* H-capped (001) face of germanium with 2×1 periodicity, band of the Ge-H stretch of GeH bonded to two Ge (one mode per cell) at the reacting site after the step H* + H* → H2(g) (with both atoms from the first of two neighbouring top atoms that aren't dimerised (GeH-H and GeH-H); each site atom also has an outer H), cell covering 2.6 square nanometres: r2SCAN+rVV10 (remark: the product may have lower forms) harmonic wavenumber 2061 cm-1, anharmonic wavenumber (Morse estimate) 1981 cm-1, harmonic wavenumber with D in place of H 1467 cm-1
* vapor-phase oxidative addition (OA) step CuCl + NH3 → CuH(NH2)Cl: ωB97X-D3(BJ) activation entropy at 298 K and 1 bar (from separated reactants, triplet path) -115.4 J/(mol K), zero-point contribution to the activation enthalpy (from separated reactants, triplet path) -13.7 kJ/mol
* interstitial H in amorphous In-Ga-Zn oxide (In:Ga:Zn = 10:1:1), charge -1, as a hydroxyl whose O is bonded to In at 2.17 Å, In at 2.27 Å, Zn at 2.34 Å, with the next O 1.72 Å from H: r2SCAN (remark: a learned potential made the glass; this method's wavenumbers just missed their lab check) harmonic O-H stretch wavenumber 3240 cm-1, O-H bond length 0.986 Å, Bader charge of H 0.60 e
* amorphous InGaZnO4, O atom (neighbours Zn at 1.91 Å (which has 4 O), Zn at 1.96 Å (5 O), Zn at 1.99 Å (5 O), Zn at 2.07 Å (4 O)), defect-free, quenched sample 6: LAK ΔSCF on r2SCAN geometries (remark: not checked against measurements; a learned potential made the glass) core-level O 1s binding-energy shift (relative to its element's mean in the defect-free film) 0.03 eV
* a-In–Ga–Zn–O with cation ratio In:Ga:Zn = 5:1:3, O atom (bonded to 2 In, 1 Ga and 1 Zn; 3.31 Å from the defect) at an O vacancy holding two H (charge 0; as two H on metals; the missing O was bonded to 3 In and 1 Ga; nearest metals Ga at 1.9 Å, In at 2.3 Å, In at 2.3 Å, In at 2.4 Å and In at 3.5 Å): LAK on r2SCAN geometries (remark: such values missed their lab check; a learned potential made the glass) quadrupole coupling C_Q of ¹⁷O 2.50 MHz
* C on the O site near the a-SiO2/a-InGaZnO4 heterointerface (interface model 2), at a depth of 1.7 Å in amorphous SiO2 from interface 1: r2SCAN (remark: one site in one model; shallow levels aren't counted) stable charge with the Fermi level at the VBM of amorphous InGaZnO4 2 e, stable charge with the Fermi level at the CBM of amorphous InGaZnO4 1 e
* step AlI(ad) + H(ad) → HI(ad) + Al(ad) on the Mo (110) facet: r2SCAN+rVV10//rev-vdW-DF2 (remark: this method puts whole depositions too far uphill) reaction energy (each species adsorbed separately) 2.13 eV
* gaseous VI4: PBE0-D3(BJ) dipole moment 0.00 D, HOMO energy -7.31 eV, calculated HOMO-LUMO gap 2.71 eV, zero-point energy 8.5 kJ/mol, standard entropy at 298 K 424 J/(mol K), harmonic wavenumber of the strongest infrared band 316 cm-1
* a W vacancy in a stack of amorphous HfO2 between W(110) electrodes with 6.2 more O per nm², in the electrode's outer plane at interface 1, at a site bonded to 2 O + 6 W, 8.8×10¹³ per cm²: r2SCAN (remark: one site in one model; includes a wider rearrangement of the stack; not checked against measurements) formation energy at the electrode's Fermi level (against bcc W) 0.65 eV
* amorphous sp²-bonded BN: HSE06 on r2SCAN+rVV10 cells (remark: the glass is a bond-switching model) calculated gap with tail states 3.39 eV
* bare monoclinic HfO2(-111), etch step *Hf + *OH + HBr(g) → *Hf-Br + H2O(g) (HBr turning OH into H2O; once the site has reacted with 1 HBr), 1.31 nm² cell: ωB97M-V//r2SCAN+rVV10 (remark: not checked against measurements; other bonds change too) reaction energy (from the separated reactants to the separated products) -0.21 eV, desorption energy of the gaseous product 0.60 eV
* ordered Hf0.5Zr0.5O2 (Pc, No. 7), Ti(Hf) defect, ordered alloy, ground-state structure in each charge state: r2SCAN (remark: not checked against measurements) transition level above valence band (-1/-2) 4.23 eV, pressure coefficient of the transition level's height above the valence band (-1/-2) 25 meV/GPa, pressure coefficient of the transition level's depth below the conduction band (-1/-2) -12 meV/GPa
* diamond cubic silicon (Fd-3m, No. 227), Sn(Si)-V(Si) pair, charge -1, spin 1/2, about C2h symmetry, nucleus: Si with 3 Si at 2.34 to 2.40 Å and 1 Sn at 2.84 Å, with the most spin, mean of 4 alike: DD-PBE0 on HSE06 geometries (remark: sensitive to the k-mesh; the isotropic part lacks core polarization) isotropic ²⁹Si hyperfine coupling a -124 MHz, axial ²⁹Si hyperfine coupling b (A∥ = a + 2b) -16.8 MHz
* amorphous SiO2 with 4.1 OH per nm², surface O atom (bonded to Si, and to Si of the adsorbate; 0.4 Å below the adsorbate-free surface's top heavy atom) beside the adsorbed product of the step O-H* + SiMe3Cl → O-SiMe3* + HCl, coverage 0.69 per nm²: HSE06 ΔSCF on r2SCAN+rVV10 geometries (remark: its lab check passed, but had no case like this; one small patch, and a learned potential made the glass; the surface is metastable, as it has a lower form; the product may have lower forms) core-level O 1s binding energy (from the vacuum level of the adsorbate-free surface, calibrated to one measured line) 537.55 eV, core-level O 1s binding-energy shift (relative to the substrate's own line) -0.62 eV
* added Ir atom in a-HfSiO4, charge state 0, averaged over the lowest-energy site in each cell: HSE06 on r2SCAN geometries (remark: not checked against measurements; a learned potential made the glass) solution energy (against a free Ir atom) -2.81 eV
* Te-substituted InAs (F-43m, As-site dopant fraction 6.25%, dopant concentration 1.1×10²¹ cm⁻³), neutral dopants in a periodic supercell, lattice constants fixed at the undoped r2SCAN+rVV10 values, without SOC: HSE06 on r2SCAN geometries (remark: not checked against measurements) number of free electrons per dopant 1, calculated band gap of the undoped host 0.377 eV
* otherwise clean AlN(11-20), reaction OH* → O* + H* (decomposition of an adsorbed fragment; the group's H moves to a surface N atom that is three or more bonds from its site, and its O atom bonds to a surface Al atom that is two bonds from its site) at two bonded surface atoms (Al-OH and N-H), calculated in a cell of 1.07 square nanometers: rev-vdW-DF2//r2SCAN+rVV10 (remark: r2SCAN+rVV10 missed its lab check on barriers) activation barrier 1.26 eV, reverse barrier 0.13 eV
* stack of MoS2, MoS2 and WS2 (bottom to top) in AbA BcB AbA stacking, registry given bottom first, anions in caps, strained to a shared lattice constant a: r2SCAN+rVV10 (remark: not checked against measurements) spacing between the facing atomic planes of layers 1 and 2 (from the bottom) 3.102 Å, spacing between the facing atomic planes of layers 2 and 3 (from the bottom) 3.116 Å
* unsupported (001) nanosheet of 6 cation layers taken from the θ polymorph of Al2O3 (C2/m), indices based on a 11.8 × 2.9 × 5.6 Å unit cell, +2% in-plane biaxial strain, no adsorbates: one-shot HSE06 on r2SCAN+rVV10 orbitals and geometries (remark: not checked against measurements; the k-mesh can miss a band edge) ionisation energy (mean of both faces) 9.21 eV, electron affinity (mean of both faces) 4.28 eV, calculated band gap (counting any surface states) 4.92 eV
* isolated neutral Ar–Te atom pair, lowest-lying state found, classical elastic scattering, repulsive part of the interaction, Te initially at rest, vs. Ar lab kinetic energy: scalar-relativistic r2SCAN (remark: not checked against measurements) nuclear stopping cross section (at 131 eV) 228 eV Å², nuclear stopping cross section (at 394 eV) 405 eV Å², nuclear stopping cross section (at 1313 eV) 676 eV Å², nuclear stopping cross section (at 3939 eV) 984 eV Å²
* antipolar orthorhombic (Pbca) Hf0.5Zr0.5O2 with Ti on 6.25% of the cation sites, clamped to the polar phase's (001) plane at 0% biaxial strain, in its own lowest orientation, one quasi-random Hf15Zr15Ti2O64 cell: HSE06 on r2SCAN+rVV10 geometries (remark: not checked against measurements) energy relative to the polar Pca21 film -3.4 meV per formula unit
* amorphous InGaO_x (In/Ga = 1/1), O atom (bonded to 3 In and 1 Ga; 2.33 Å from the defect) at an O vacancy (charge +2; the missing O was bonded to 1 In and 3 Ga; nearest metals In at 2.0 Å, Ga at 2.3 Å, Ga at 2.5 Å, Ga at 2.6 Å and Ga at 2.9 Å): HSE06 on r2SCAN geometries (remark: such values missed their lab check; a learned potential made the glass) quadrupole coupling C_Q of ¹⁷O 3.03 MHz
* the gas-phase reaction SbH2(OH) → SbH2 + OH: a collision-limit estimate on PBE0-D3(BJ) (remark: not checked against measurements) log10 of an upper bound on the high-pressure rate constant in s⁻¹ (200 °C) -16.6, log10 of an upper bound on the high-pressure rate constant in s⁻¹ (300 °C) -10.7, log10 of an upper bound on the high-pressure rate constant in s⁻¹ (400 °C) -6.5
* hydroxylated monoclinic ZrO2(-111) with 4.5 bridging OH nm⁻², reaction O-H* + butanal → O-(butanal·H)*, cell footprint 1.33 nm²: ωB97M-V//r2SCAN+rVV10 (remark: not checked against measurements) reaction energy (from the separated reactants to the adsorbed products) -0.61 eV
* gas-phase dissociative electron attachment e⁻ + CuCl(CNMe) → Cu(CNMe)⁻ (as loosely held pieces) + Cl, CNMe: methyl isocyanide: ωB97M-V//ωB97X-D3(BJ) (remark: not checked against measurements) thermochemical threshold energy at 0 K 4.37 eV
* fragmentation of adsorbed Al(C2H5)Cl into AlCl and C2H5 adspecies on Al-terminated Al3Ti(110): rev-vdW-DF2 (remark: this method missed its lab check; the top lies below the separated reactants or products) activation barrier from the adsorbed reactant 0.40 eV
* gaseous Ta(O)Me2, name: dimethyloxotantalum: binary-encounter-Bethe (BEB) theory on Hartree-Fock orbitals with an ωB97M-V threshold (remark: not checked against measurements; Hartree-Fock's electronic state may differ from DFT's) peak total electron-impact ionization cross section 11.9 Å², electron energy at the peak of the ionization cross section 76 eV
* initially bare rutile TiO2(110) surface at HF coverage of 1.7 nm⁻², simulation cell with a 1.15 nm² cross-section parallel to the surface: r2SCAN+rVV10 (remark: a rebuilt layer, which a real surface needn't reach; from a provisional projection; sensitive to the slab's thickness) mean ICOHP of the intact back bonds to O before the modification (surface Ti bonded to 1 F of the added atoms) -4.09 eV, mean ICOHP of the intact back bonds to O after the modification (surface Ti bonded to 1 F of the added atoms) -4.21 eV
* gas-phase dissociation Sn(vinyl)2 → Sn(vinyl) + C2H3: B2GP-PLYP-D3(BJ)//ωB97X-D3(BJ) (remark: not checked against measurements) bond dissociation energy at 0 K 2.83 eV
* (0001)-oriented Ru surface carrying 25% of a monolayer of O in hcp hollows with 2×2 ordering, reaction N2H4 → NHNH2* + H* (dissociative adsorption), cell cross-section 1.01 nm² parallel to the surface: rev-vdW-DF2//r2SCAN+rVV10 (remark: r2SCAN+rVV10 missed its lab check on barriers) activation barrier (from the adsorbed state) 0.43 eV, transition-state energy (relative to the separated reactants) -1.23 eV, reverse barrier 0.04 eV
* the gas-phase reaction HfCpCl3 + SiH3OH → Hf(OSiH3)Cl3 + CpH, second reactant: a molecular model of a lone silanol, in its smallest model; surface modeled: silica: transition-state theory with Eckart tunneling on PBE0-D3(BJ)//ωB97X-D3(BJ) (remark: not checked against measurements) log10 of the rate constant in cm³ molecule⁻¹ s⁻¹ (100 °C, high-pressure limit) -23.6, log10 of the rate constant in cm³ molecule⁻¹ s⁻¹ (200 °C, high-pressure limit) -21.9, log10 of the rate constant in cm³ molecule⁻¹ s⁻¹ (300 °C, high-pressure limit) -20.7, log10 of the rate constant in cm³ molecule⁻¹ s⁻¹ (400 °C, high-pressure limit) -19.9
* H-terminated Si(001)-(2×1) except at the reaction site, reaction C2H4(g) → C2H4* (addition to dangling bonds; one C atom bonds to each site) at the two atoms of one dimer (bare Ge and bare Ge), cell cross-section 2.36 nm² parallel to the surface: ωB97M-V//r2SCAN+rVV10 with a CCSD(T) cluster correction (remark: r2SCAN+rVV10 missed its lab check on barriers) activation barrier (from the adsorbed state) 0.44 eV, transition-state energy (relative to the separated reactants) -0.19 eV, reverse barrier 1.39 eV